Simulation summary

compound & symmetry & method & shear modulus [GPa] & Young's modulus [GPa] \\
\hline
Pt5Hg2AlSi7 & R3m & r²SCAN & 30 & 83 \\